First-principles data

compound  space group  case  functional  remark  calculated lowest direct bandgap [eV]
Mg2SnTiO6  P4/mmm  -  PBE+U  -  2.002
LiLu4AlSe8  F-43m  +2.4% biaxial strain in the (110) plane  revTPSS  -  0.640
TiGe  F-43m  -  GW (G₀W₀@LDA)  doubtful: the step to a band edge, which was taken from another method's bands, may not hold here  0.346
ordered Mg0.5Zn0.5Se0.25Te0.75  Fmm2  -  HSE06@PBE  -  2.295